PET-OMat-S (machine-learned potential) gives CoPd2Ge8 (space group P-1) a maximum zone-centre phonon frequency ω_max of the modelled cell of 293.3 cm-1.
PET-OMat-S (machine-learned potential) gives MgFe2 (space group P6_3/mmc) a heat of formation of 0.1 eV/atom.
DFT-r2SCAN predicts that a GdPtSi(110) slab (space group I4_1md) (11.6 Å film) has a work function of 3.8 eV.
PET-OMAD-S (machine-learned potential) predicts that a substitutional Cl impurity at the S site (next to 3 Ti) in TiMoS2Se2 (space group P3m1) (1 in 8) (remark: doubtful: it includes the strain energy of another functional's geometry) has a substitution energy of -0.8 eV.
DFT-r2SCAN predicts that a Hf5Ru4Co(110) slab (space group P4/mmm) (4.5 Å film) has an average DOS within approximately ±0.2 eV of the Fermi level of 0.601 states/eV per atom.
PBEsol+SOC predicts that the (10-10) surface of CoAgAl2 (space group P-3m1) (9.8 Å film) has a work function of 4.3 eV.
PET-OMat-S+D3(BJ) (machine-learned potential) gives Al2AsSb (space group P3m1) a heat of formation of -0.2 eV/atom.
BEEF-vdW gives a BaCuSn(100) slab (space group P4/nmm) (11.7 Å film) a work function of 3.1 eV.
vdW-DF2 gives Tl substituting for In in Sr3InCrO6 (space group R-3c) (1 in 4) (remark: not the ground state; doubtful: it includes the strain energy of another functional's geometry) a substitution energy of 2.2 eV.
DFT-HSE06 predicts that a sheet of LiCrBr4 (space group P2/m) (1 layer) has an electron affinity of 5.0 eV.
LAK gives ZrTaNi4Si4 (space group Cmmm) (remark: doubtful: it includes the strain energy of another functional's geometry) a heat of formation of -0.6 eV/atom.
DFT-r2SCAN predicts that a neutral Sn vacancy (site 3 of 3) in Sn3Ge4 (space group P-1) (28-atom cell) has an average outward displacement of the defect's nearest neighbors of -0.716 Å and a largest atomic shift in the host crystal of 2.299 Å.
AM05 gives a neutral Ca antisite on the Al site in CaCuZnAl (space group R3m) (32-atom cell) an average DOS within approximately ±0.4 eV of the Fermi level of 0.442 states/eV per atom.
GAM gives KLiO (space group Cmce) (remark: doubtful: it includes the strain energy of another functional's geometry) a heat of formation of -1.2 eV/atom.
DFT-HSE06 gives MnFe3Si4 (space group R3) an average DOS within approximately ±0.4 eV of the Fermi level of 0.357 states/eV per atom, a spin polarization ratio near the Fermi energy of -42.89 % and a maximum site-projected spin moment of 2.481 Bohr magnetons.
TM predicts that a (110) slab of CaScAu4 (about 10 Å thick) has a work function of 3.7 eV.
PET-MAD-S 1.6 (machine-learned potential) gives Ba2Au (space group I4/mcm) a lowest Γ-point phonon frequency excluding acoustic modes (imaginary reported as negative) of 38.33 cm-1.
DFT-PBEsol gives a substitutional Cd impurity at the Bi site in FeBi2 (space group I4/mcm) (1 in 16) an a of 6.855 Å, a lattice parameter c of 5.579 Å, an avg. dopant–NN distance (15 neighbors) of 3.307 Å and an atomic volume change ΔΩ/Ω_0 of -1.488 %.
DFT-PBEsol gives La2Cu3CdSn4 (space group P-4m2) (remark: doubtful) an average DOS within approximately ±0.4 eV of the Fermi level of 0.306 states/eV per atom.
DFT-HSE06 gives the (100) surface of Fe4Pt3Pd2 (space group C2/m) (8.0 Å film) (remark: doubtful) a spin polarization ratio near the Fermi energy of -32.05 %.
DFT-PBEsol gives a substitutional Si impurity at the B site in Eu3B2O6 (space group R-3c) (1 in 8) a net μ_spin per cell of 83 Bohr magnetons and a maximum site-projected spin moment of 6.681 Bohr magnetons.
MACE-MPA-0 (machine-learned potential) gives Y4ZnC2Bi (space group P-6m2) a C44 of 25.78 GPa, a ν_VRH of 0.295, an isotropic aggregate V_P of 4.335 km s⁻¹, a polycrystalline shear wave velocity of 2.336 km s⁻¹ and a θ_D^el of 275.9 K.
HSEsol gives CrZn6 (space group I4/mmm) an average DOS within approximately ±0.4 eV of the Fermi level of 0.272 states/eV per atom and a maximum site-projected spin moment of 3.342 Bohr magnetons.
MACE-MPA-0 (machine-learned potential) predicts that YFeGe2 (space group R-3m) (remark: not the ground state) has a lowest Γ-point phonon frequency excluding acoustic modes (imaginary reported as negative) of 116.6 cm-1.